Computed values

Formula & Case & Functional & Remark & Result \\
\hline
supported Sb_3 cluster on bare TiN(111), Ti-terminated & lowest form found, unreacted with the surface & RPBE & the same calculation in r2SCAN+rVV10 missed its lab check; the program warned about an electronic state; the slab's magnetism may be an artefact & per-atom dissociation energy of the supported cluster into isolated adatoms 0.03 eV; binding energy of one atom to the rest of the adsorbed cluster, relative to an isolated adatom (positive if bound) 0.08 eV \\
Mo5 cluster on W(110) & lowest form found, unreacted with the surface & PBEsol & the same calculation in r2SCAN+rVV10 missed its lab check & per-atom dissociation energy of the supported cluster into isolated adatoms 0.36 eV; binding energy of one atom to the rest of the adsorbed cluster, relative to an isolated adatom (positive if bound) 0.36 eV; energy per atom above the bulk-metal reference 0.54 eV; Eb/n relative to isolated gas-phase atoms (positive = bound) 6.58 eV; binding energy relative to separate adsorbed clusters of 3 and 2 atoms (positive if bound) 0.85 eV \\
Al_4 cluster supported on a MoS2 monolayer & lowest form found, unreacted with the surface & HSE06+D3(BJ)//r2SCAN+rVV10 & the same calculation in r2SCAN+rVV10 missed its lab check; the program warned about an electronic state & per-atom dissociation energy of the supported cluster into isolated adatoms 0.51 eV \\
Fe_2/Gr & lowest form found, unreacted with the surface & PBEsol & the same calculation in r2SCAN+rVV10 missed its lab check & per-atom dissociation energy of the supported cluster into isolated adatoms 0.60 eV; binding energy of one atom to the rest of the adsorbed cluster, relative to an isolated adatom (positive if bound) 1.21 eV; energy per atom above the bulk-metal reference 3.60 eV; Eb/n relative to isolated gas-phase atoms (positive = bound) 2.05 eV \\
Ir6 cluster on Ti(0001) & lowest form found, unreacted with the surface & RPBE & the same calculation in r2SCAN+rVV10 missed its lab check; the slab's magnetism may be an artefact & per-atom dissociation energy of the supported cluster into isolated adatoms -0.10 eV; energy per atom above the bulk-metal reference -1.04 eV; Eb/n relative to isolated gas-phase atoms (positive = bound) 7.57 eV; binding energy relative to separate adsorbed clusters of 3 and 3 atoms (positive if bound) 0.16 eV \\
6-atom In cluster on α-cristobalite SiO2(101) at 4.9 F nm⁻² & lowest form found, unreacted with the surface & HSE06+D3(BJ)//r2SCAN+rVV10 & the same calculation in r2SCAN+rVV10 missed its lab check & per-atom dissociation energy of the supported cluster into isolated adatoms 1.22 eV; Eb/n relative to isolated gas-phase atoms (positive = bound) 1.63 eV; binding energy relative to separate adsorbed clusters of 4 and 2 atoms (positive if bound) 2.24 eV \\
Rh_3 cluster supported on a MoSe2 monolayer & lowest form found, unreacted with the surface & r2SCAN+rVV10 & this method missed its lab check; rests on an intact structure that is metastable against reacting with the surface & per-atom dissociation energy of the supported cluster into isolated adatoms 0.46 eV; binding energy of one atom to the rest of the adsorbed cluster, relative to an isolated adatom (positive if bound) 0.84 eV; energy per atom above the bulk-metal reference 2.64 eV; Eb/n relative to isolated gas-phase atoms (positive = bound) 3.14 eV \\
a 4-atom Ru cluster on monolayer WSe2 & lowest form found, unreacted with the surface & HSE06+D3(BJ)//r2SCAN+rVV10 & the same calculation in r2SCAN+rVV10 missed its lab check & per-atom dissociation energy of the supported cluster into isolated adatoms 0.81 eV; Eb/n relative to isolated gas-phase atoms (positive = bound) 2.96 eV \\